Computed values

[PBE] InGa2AlSb2As2 (space group Cm): shortest distance from Sb to its first shell of neighbours = 2.660 Å, longest distance from Sb to its first shell of neighbours = 2.830 Å
[PBEsol] Ga5As4Sb (space group Cm): shortest distance from Sb to its first shell of neighbours = 2.589 Å, longest distance from Sb to its first shell of neighbours = 2.624 Å
[PBEsol] gold tin antimonide (AuSn₈Sb) (space group C222, #21) (remark: doubtful: the k-mesh, or the interpolation on it, may be too coarse): shortest distance from Sb to its first shell of neighbours = 3.088 Å, longest distance from Sb to its first shell of neighbours = 3.167 Å
[r2SCAN] Al3 As2 Sb1 (space group Cm, #8): shortest distance from Sb to its first shell of neighbours = 2.626 Å, longest distance from Sb to its first shell of neighbours = 2.659 Å
[PBE] Ge2Sb2Te5 (space group Cm): shortest distance from Sb to its first shell of neighbours = 2.888 Å, longest distance from Sb to its first shell of neighbours = 3.334 Å
[PBE] Au3 Ba2 O8 Sb3 (space group R32, #155), pressure: 5 GPa (remark: doubtful): shortest distance from Sb to its first shell of neighbours = 2.180 Å
[PBE] Tl2BiSbTe4 (space group C2/m): shortest distance from Sb to its first shell of neighbours = 3.111 Å, longest distance from Sb to its first shell of neighbours = 3.116 Å